{"compound": "Ga7AlAs8", "space_group": "F-43m", "method": "DFT (r2SCAN)", "ε(0)": 13.1}
{"compound": "Ca2CrN3", "space_group": "P-1", "method": "DFT (r2SCAN)", "Ca phonon band center [cm⁻¹]": 206, "Cr phonon band center [cm⁻¹]": 397, "N phonon band center [cm⁻¹]": 480}
{"compound": "K2B12H12", "space_group": "Fm-3", "method": "DFT (r2SCAN)", "remark": "without LO-TO splitting", "maximum zone-center phonon frequency (no LO-TO splitting) [cm⁻¹]": 2603}
{"compound": "Rb2KScF6", "space_group": "I4/m", "method": "DFT (r2SCAN)", "electron polaron coupling constant α": 5.52, "average ħω_LO [meV]": 33}
{"compound": "GeAs4Se8", "space_group": "F-43m", "method": "r2SCAN+rVV10 and r2SCAN", "remark": "signs depend on the cell's orientation", "d14 [pC/N]": -23.2}
{"compound": "Y2CSe", "space_group": "R3m", "method": "DFT (r2SCAN)", "remark": "without LO-TO splitting", "maximum zone-center phonon frequency (no LO-TO splitting) [cm⁻¹]": 466}
{"compound": "PuB6", "space_group": "Pm-3m", "method": "DFT (r2SCAN)", "orientation-averaged linear CTE (1000 K) [×10⁻⁶ K⁻¹]": 8.1, "orientation-averaged linear CTE (1300 K) [×10⁻⁶ K⁻¹]": 8.4}
{"compound": "ZnInGaSe4", "space_group": "I-4", "system": "mobile holes (h⁺)", "method": "HSE06 + spin-orbit coupling", "Seebeck coefficient α for a doping density of 1e+18/cm³ at room temperature [μV/K]": 489, "Seebeck coefficient α for a doping density of 1e+19/cm³ at room temperature [μV/K]": 300, "Seebeck coefficient α for a doping density of 1e+20/cm³ at room temperature [μV/K]": 144, "Seebeck coefficient α for a doping density of 1e+21/cm³ at room temperature [μV/K]": 49}
{"compound": "Ti6O", "space_group": "P-31m", "method": "DFT (r2SCAN)", "ω_p (E ∥ a) [eV]": 2.2, "c-axis plasma frequency [eV]": 3.2}
{"compound": "BaLa2In2S7", "space_group": "Pbam", "method": "r2SCAN + spin-orbit coupling", "intrinsic carrier concentration n_i at T = 900 K [per cm³]": 1.1e+15}
{"compound": "Mg2Cr3TiS8", "space_group": "R-3m", "method": "DFT (r2SCAN)", "S c-axis RMS displacement at 298 K [Å]": 0.089, "r.m.s. amplitude of thermal vibration of S transverse to the c-axis at T = 298 K [Å]": 0.096}
{"compound": "CuSe2O5", "space_group": "C2/c", "method": "r2SCAN+rVV10 and HSE06", "ε(0)": 7.6}
{"compound": "CaSbAsO6", "space_group": "P-31c", "system": "calculated at 300 K", "method": "DFT (r2SCAN)", "κ_L,a [W/(m K)]": 15, "κ_ph ∥ b [W/(m K)]": 15, "lattice thermal conductivity κ_l in the c direction [W/(m K)]": 5.5}
{"compound": "Ba2YAg5Se6", "space_group": "C2/m", "system": "at 300 K", "method": "r2SCAN+rVV10", "median heat-carrier MFP [nm]": 8.0, "thermal-conductivity-weighted median phonon group velocity [km/s]": 1.5, "median relaxation time τ of the heat carriers [ps]": 4.8}
{"compound": "InGeO3", "space_group": "P-31m", "method": "DFT (r2SCAN)", "average ħω_LO [meV]": 65}
{"compound": "Cu2Ge3O8", "space_group": "C2/m", "method": "r2SCAN and HSE06", "ε(0)": 10.6}